RuAl2 (space group I4/mmm), [001] axis strained uniaxially by +0.75% by GGA-PBEsol => volume 14 Å³ per atom
alpha-oxygen (space group C2/m) by BLYP+D3 => volume 16 Å³ per atom
AuSi (space group Immm) by AM05 => volume 17 Å³ per atom
ordered Hf1.5Zr0.5S (space group P-3m1) by optPBE-vdW => volume 20 Å³ per atom
SnSi4Ge (space group Cm) by GGA-PBEsol => volume 23 Å³ per atom
ordered Al0.5Sc0.5N (space group C2/m) by GGA-PBEsol => volume 10 Å³ per atom
CaCdAsH (space group P63mc), [11-20] axis strained uniaxially by +1% by optB88-vdW => volume 21 Å³ per atom
ordered Hg0.5Zn0.5Se (space group Cm) by GGA-PBEsol => volume 25 Å³ per atom